First-principles data

According to r2SCAN+U, Sr2Cu3O5 (Cmmm) has a site magnetic moment (max.) of 0.58 μB, a saturation magnetic polarisation Js of 0.00 T and a FM stabilisation energy against the most favourable competing order of -148 meV per magnetic atom.
At the r2SCAN+rVV10 level, TaNb2Te5 (C2/m) shows a site magnetic moment (max.) of 0.99 μB, a saturation magnetic polarisation Js of 0.00 T, an absolute spin polarisation at the Fermi level of 0.00 % and a FM stabilisation energy against the most favourable competing order of -29 meV per magnetic atom.
According to r2SCAN+rVV10, Rh₂Mn₂MgP₄ (Cmcm, No. 63) (remark: the magnetic order is undecided) has a site magnetic moment (max.) of 3.94 μB, a saturation magnetic polarisation Js of 0.37 T, an absolute spin polarisation at the Fermi level of 52 % and a FM stabilisation energy against the most favourable competing order of -6 meV per magnetic atom.
According to r2SCAN, GaAuPd₂O₅ (C2/m, No. 12) has a site magnetic moment (max.) of 0.26 μB, a saturation magnetic polarisation Js of 0.02 T, an absolute spin polarisation at the Fermi level of 33 % and a FM stabilisation energy against the most favourable competing order of -7 meV per magnetic atom.
At the r2SCAN level, Nb₂MnN₃ (Cmcm, No. 63) shows a site magnetic moment (max.) of 3.38 μB, a saturation magnetic polarisation Js of 0.00 T, an absolute spin polarisation at the Fermi level of 0.00 % and a FM stabilisation energy against the most favourable competing order of -33 meV per magnetic atom.
According to r2SCAN+rVV10, Rh3V2O10 (P21/c) (remark: the magnetic order is undecided) has a site magnetic moment (max.) of 0.24 μB, a saturation magnetic polarisation Js of 0.08 T, an absolute spin polarisation at the Fermi level of 81 % and a FM stabilisation energy against the most favourable competing order of 0.0 meV per magnetic atom.
According to r2SCAN, Ba6Ni3O11 (Immm) (remark: the magnetic order is undecided) has a site magnetic moment (max.) of 0.82 μB, a saturation magnetic polarisation Js of 0.10 T, an absolute spin polarisation at the Fermi level of 80 % and a FM stabilisation energy against the most favourable competing order of 0.0 meV per magnetic atom.
According to r2SCAN, LiGdCl2 (P63/mmc) has a site magnetic moment (max.) of 7.27 μB, a saturation magnetic polarisation Js of 0.00 T and a FM stabilisation energy against the most favourable competing order of -105 meV per magnetic atom.
At the r2SCAN level, GeMoO₄ (C2/m, No. 12) shows a site magnetic moment (max.) of 0.31 μB, a saturation magnetic polarisation Js of 0.00 T, an absolute spin polarisation at the Fermi level of 0.00 % and a FM stabilisation energy against the most favourable competing order of -5 meV per magnetic atom.
At the r2SCAN+U level, MnCo₃O₄ (Pmn2₁, No. 31) (remark: the magnetic order is undecided) shows a site magnetic moment (max.) of 3.93 μB, a saturation magnetic polarisation Js of 0.00 T and a FM stabilisation energy against the most favourable competing order of -124.2 meV per magnetic atom.
According to r2SCAN, V₂CrFeK₂O₉ (P2₁/m, No. 11) (remark: the magnetic order is undecided) has a site magnetic moment (max.) of 3.77 μB, a saturation magnetic polarisation Js of 0.13 T and a FM stabilisation energy against the most favourable competing order of -35.9 meV per magnetic atom.
At the r2SCAN+U level, MoCu₃La₄O₁₂ (P2₁/m, No. 11) (remark: the magnetic order is undecided) shows a site magnetic moment (max.) of 0.62 μB, a saturation magnetic polarisation Js of 0.00 T and a FM stabilisation energy against the most favourable competing order of -42 meV per magnetic atom.
At the r2SCAN level, W₆VTa₄Hf₂ (Cm, No. 8) (remark: the magnetic order is undecided) shows a site magnetic moment (max.) of 0.12 μB, a saturation magnetic polarisation Js of 0.02 T, an absolute spin polarisation at the Fermi level of 2 % and a FM stabilisation energy against the most favourable competing order of 0.0 meV per magnetic atom.
At the HSE06 level, AlNiO₂ (C2/m, No. 12) shows a site magnetic moment (max.) of 0.98 μB and a saturation magnetic polarisation Js of 0.00 T.
At the r2SCAN+rVV10 level, Mo₂WO₇ (P2₁/c, No. 14) (remark: the magnetic order is undecided) shows a site magnetic moment (max.) of 0.15 μB, a saturation magnetic polarisation Js of 0.00 T, an absolute spin polarisation at the Fermi level of 0.00 % and a FM stabilisation energy against the most favourable competing order of 0.0 meV per magnetic atom.
According to r2SCAN, Fe₃Sr₂PoO₆ (I4̄2m, No. 121) has a site magnetic moment (max.) of 3.48 μB, a saturation magnetic polarisation Js of 0.00 T and a FM stabilisation energy against the most favourable competing order of -474 meV per magnetic atom.
At the r2SCAN+rVV10 level, ScFe₂SbS₅ (P1̄, No. 2) shows a site magnetic moment (max.) of 2.90 μB and a saturation magnetic polarisation Js of 0.00 T.
At the r2SCAN level, Mg2CrO4 (Fd-3m) shows a site magnetic moment (max.) of 1.53 μB, a saturation magnetic polarisation Js of 0.00 T and a FM stabilisation energy against the most favourable competing order of -1 meV per magnetic atom.
At the r2SCAN level, Co₂CaB₂N (I4/mmm, No. 139) shows a site magnetic moment (max.) of 0.93 μB, a saturation magnetic polarisation Js of 0.00 T, an absolute spin polarisation at the Fermi level of 0.00 % and a FM stabilisation energy against the most favourable competing order of -28 meV per magnetic atom.
According to r2SCAN+U, Cr₂Ho₅O₁₂ (C2, No. 5) (remark: 4f moments left out; the magnetic order is undecided) has a site magnetic moment (max.) of 1.66 μB, a saturation magnetic polarisation Js of 0.15 T and a FM stabilisation energy against the most favourable competing order of 0.0 meV per magnetic atom.
At the r2SCAN+rVV10 level, La2Co2S5 (P-4m2) shows a site magnetic moment (max.) of 2.27 μB, a saturation magnetic polarisation Js of 0.00 T and a FM stabilisation energy against the most favourable competing order of -113 meV per magnetic atom.
According to r2SCAN, VRuYO₆ (P2/c, No. 13) has a site magnetic moment (max.) of 1.10 μB, a saturation magnetic polarisation Js of 0.00 T and an absolute spin polarisation at the Fermi level of 1 %.
At the r2SCAN+rVV10 level, BiCu₂O₆P (Pnma, No. 62) shows a site magnetic moment (max.) of 0.65 μB, a saturation magnetic polarisation Js of 0.00 T and a FM stabilisation energy against the most favourable competing order of -28 meV per magnetic atom.
According to r2SCAN+rVV10, Bi₄SnCr₂ (P3m1, No. 156) has a site magnetic moment (max.) of 3.41 μB, a saturation magnetic polarisation Js of 0.00 T, an absolute spin polarisation at the Fermi level of 9 % and a FM stabilisation energy against the most favourable competing order of -245 meV per magnetic atom.
At the r2SCAN+rVV10 level, GaMn₄WNbGe (R3m, No. 160) shows a site magnetic moment (max.) of 3.27 μB, a saturation magnetic polarisation Js of 1.08 T, an absolute spin polarisation at the Fermi level of 11 % and a FM stabilisation energy against the most favourable competing order of 112 meV per magnetic atom.
According to r2SCAN, Sr2CoRh2 (P-3m1) has a site magnetic moment (max.) of 2.06 μB, a saturation magnetic polarisation Js of 0.00 T, an absolute spin polarisation at the Fermi level of 0.00 % and a FM stabilisation energy against the most favourable competing order of -16 meV per magnetic atom.
At the r2SCAN+rVV10 level, Bi₃InMnSc (P4/nmm, No. 129) shows a site magnetic moment (max.) of 4.01 μB, a saturation magnetic polarisation Js of 0.00 T, an absolute spin polarisation at the Fermi level of 0.00 % and a FM stabilisation energy against the most favourable competing order of -105 meV per magnetic atom.
At the r2SCAN level, Tc₅V₇Mg₄O₂₄ (R3, No. 146) shows a site magnetic moment (max.) of 1.51 μB, a saturation magnetic polarisation Js of 0.00 T and an absolute spin polarisation at the Fermi level of 100 %.
At the r2SCAN level, Ca3Hf2Ge (P21/m) shows a site magnetic moment (max.) of 0.41 μB, a saturation magnetic polarisation Js of 0.02 T and an absolute spin polarisation at the Fermi level of 7 %.
At the r2SCAN+rVV10 level, MnCrAsF (P4/nmm, No. 129) (remark: the magnetic order is undecided) shows a site magnetic moment (max.) of 4.37 μB, a saturation magnetic polarisation Js of 0.00 T, an absolute spin polarisation at the Fermi level of 0.00 % and a FM stabilisation energy against the most favourable competing order of -107 meV per magnetic atom.
At the r2SCAN+U level, Na2V2(PO4)(SO4)F3 (P42/m) shows a site magnetic moment (max.) of 1.48 μB, a saturation magnetic polarisation Js of 0.00 T and a FM stabilisation energy against the most favourable competing order of -6.1 meV per magnetic atom.
At the r2SCAN level, Y4MnN5 (C2/m) shows a site magnetic moment (max.) of 2.86 μB, a saturation magnetic polarisation Js of 0.00 T and a FM stabilisation energy against the most favourable competing order of -122 meV per magnetic atom.